In the lab, unstrained NbIr (phase not stated) shows a band gap of 0 eV (a metal, no gap). L10 NbIr (-1.5% uniaxial strain along [100], other dimensions held) was studied in DFT (PBEsol), where its calculated energy gap equals 0.00 eV.

Within r2SCAN+SOC, ordered CaIn₀.₅Ga₀.₅N in P4mm (at 3 GPa) is found to have a V/N of 16.4 Å3/atom.

Within HSE06 hybrid DFT, ordered ScP₀.₂₅As₀.₂₅Sb₀.₅ in P2/m is found to have a formation energy of -1.37 eV atom⁻¹.

Within DFT (PBEsol), Nb2MoAl in Ama2 (on the lattice of W2MoAl) (remark: doubtful) is found to have an electron-phonon coupling parameter of 1.146 and a mean free path of electrons at room temperature of 1.422 nm.

BeCdGe₂As₄ in I4̄2m was studied in r2SCAN meta-GGA, where its D_calc equals 5.266 g/cm³, its mean distance to the closest neighbouring atom equals 2.347 angstrom, its unit cell dimension a equals 5.648 angstrom, its unit-cell edge length c equals 11.20 angstrom and its average nearest-neighbor distance at the 4-coordinate Cd site equals 2.581 angstrom.

Within HISS, CoNiGe₂Si₂ in R3̄m is found to have a mean density of states in a window of roughly ±0.2 eV centred on EF of 0.163 states/eV per atom.

Experimentally, KCl (Fm-3m) has a band gap of 8.2 eV. KCl in Cmcm was studied in DSH+SOC, where its calculated energy gap equals 9.03 eV.

Within HSE12s, SrNiCu₂ in R3m is found to have a calculated energy gap of 0.00 eV.